Computed values

formula; case; method; remark; bond strength (BDE, 0 K) [eV]
the gas-phase dissociation GaF3(py) → GaF3 + pyridine; py: pyridine; B2GP-PLYP-D3(BJ)//ωB97X-D3(BJ); not checked against measurements; 1.80
the gas-phase dissociation OsO2 → OsO + O; -; ωB97M-V//ωB97X-D3(BJ); "not checked against measurements; a ground state's spin is unsure; spin-contaminated; lacks the spin-orbit correction"; 6.34
the gas-phase dissociation Ta(NEt)H3 → Ta(NEt)H2 + H; -; r2SCAN-D4//ωB97X-D3(BJ); not checked against measurements; 3.33
SO2(OH) + OH dissociation channel of the isolated H2SO4 molecule; parent molecule: sulfuric acid; ωB97M-V//ωB97X-D3(BJ); not checked against measurements; 3.87
gas-phase dissociation AgCl(CNMe) → AgCl + CNMe; CNMe: methyl isocyanide; CCSD(T)//ωB97X-D3(BJ); not checked against measurements; 1.71
splitting of a free BF3 molecule into neutral BF2 and F fragments; -; CCSD(T)//ωB97X-D3(BJ); not checked against measurements; 7.32
SiF2 + NiPr2 dissociation channel of the isolated SiF2(NiPr2) molecule; -; r2SCAN-D4//ωB97X-D3(BJ); not checked against measurements; 2.11
the gas-phase dissociation SiHF2Cl → SiHFCl + F; -; B2GP-PLYP-D3(BJ)//ωB97X-D3(BJ); not checked against measurements; 6.77
the gas-phase dissociation MoCp2(NH2) → MoCp(NH2) + Cp; -; r2SCAN-D4//ωB97X-D3(BJ); not checked against measurements; 3.35
gas-phase dissociation MoCp2Cl → MoCp2 + Cl; -; PBE0-D3(BJ)//ωB97X-D3(BJ); not checked against measurements; 3.46
gas-phase dissociation (SiMe2OMe)2O → CH3Si(O)(CH3)OCH3 + SiMe2(OMe); parent molecule: 1,3-dimethoxytetramethyldisiloxane; PBE0-D3(BJ)//ωB97X-D3(BJ); not checked against measurements; 5.78
splitting of a free BCl2 molecule into neutral BCl and Cl fragments; -; PBE0-D3(BJ)//ωB97X-D3(BJ); not checked against measurements; 3.77